First-principles data

crystal & symmetry & theory & DMC cohesive energy [eV per atom] \\
\hline
ilmenite NaSbO3 & R-3 & diffusion Monte Carlo on cohesion (with LDA's fixed nodes) & 4.31 \\